Calculated properties

| compound | method | result |
|---|---|---|
| ZnTe–MgSe heterointerface, pseudomorphic on Zn0.5625Cd0.4375Se(001) | HSE06+SOC | conduction band step from ZnTe to MgSe -0.487 eV; valence band step from MgSe to ZnTe 2.00 eV; computed Eg(ZnTe) 2.02 eV; computed Eg(MgSe) 3.53 eV |
| K3As(0001) with a RbBr(100) overlayer | r2SCAN+rVV10 | ideal work of separation 0.250 J m-2; closest atomic contact across the interface 3.14 angstrom; interface dipole potential -0.0125 eV |
| MgO(100)/InGaSb2(100) [zincblende (110)] interface, coincidence cell 2 | r2SCAN+rVV10 with HSE06 band edges | valence band step from InGaSb2 to MgO -1.98 eV; conduction band step from InGaSb2 to MgO 4.60 eV |
| CdSe/Cd0.125Mg0.875Se0.6875Te0.3125 on Zn0.125Cd0.875Se(001) | HSE06+SOC | conduction band step from CdSe to Cd0.125Mg0.875Se0.6875Te0.3125 1.14 eV; valence band step from Cd0.125Mg0.875Se0.6875Te0.3125 to CdSe 0.0644 eV; computed Eg(CdSe) 1.37 eV; computed Eg(Cd0.125Mg0.875Se0.6875Te0.3125) 2.58 eV |